Computed values

DFT (PBEsol) predicts that the band of the symmetric N-C stretch of CH3 bonded to N (the lower in wavenumber of 2 such; one mode per cell) at the reacting site after the step Hf-O-H* + SiH(NMe2)3 → Hf-O-SiH(NMe2)2* + HNMe2 (earlier: HfCl4 binds at O-H and loses Cl as HCl, then H2O replaces the grafted group's Cl with OH, releasing HCl (three times)) on hydroxylated (101) face of α-cristobalite SiO2 with 4.9 OH nm⁻² present as single silanols (cell area 1.6 nm²) (remark: not checked against measurements; the product may have lower forms) has a surface-normal component of the infrared intensity per cell of 3.7 km/mol.